{"formula": "Tl3S4", "sg": "R-3m", "case": "(01-12) slab", "xc": "r2SCAN+rVV10", "γ_surf [J m-2]": 0.33}
{"formula": "Ca2Al3Si", "sg": "R-3m", "xc": "RPBE", "remark": "−1.05 eV on another face", "RPBE adsorption energy of N [eV]": -0.82}
{"formula": "ZnSiBi2", "sg": "I-42d", "case": "(1 1 0) slab", "xc": "r2SCAN", "electron work function [eV]": 4.33}
{"formula": "příbramite (CuSbSe2)", "xc": "the study of doping limits (r2SCAN+rVV10, against HSE06's band edges)", "n-type doping limit (E_CBM − EF) [eV]": 0.48, "lowest Fermi level attainable by p-type doping, referenced to the VBM [eV]": -0.31, "lower of the n-type and p-type doping limits [eV]": -0.31}
{"formula": "Hf4O", "sg": "Cmce", "case": "(1 1 0) slab", "xc": "r2SCAN+rVV10", "γ_surf [J m-2]": 2.36}
{"formula": "Sc3RhZn2", "sg": "Cmmm", "xc": "r2SCAN", "density [g/cc]": 5.73, "E_compound − E_competing phases [meV per atom]": 11, "cohesive energy per atom [eV atom⁻¹]": 4.03, "DOS(EF) [per eV per atom]": 0.58}
{"formula": "zinc-blende BeSe", "sg": "F-43m", "xc": "r2SCAN+rVV10", "density [g/cc]": 4.28, "E_compound − E_competing phases [meV per atom]": -943, "cohesive energy per atom [eV atom⁻¹]": 4.24, "lab value": "density = 4.315 g/cm³ (sphalerite), cohesive energy = 725 kJ/mol, or 3.76 eV per atom (heats of formation)"}
{"formula": "perovskite LuGaO3", "xc": "r2SCAN+U", "net spin moment [Bohr magnetons per atom]": 0.00}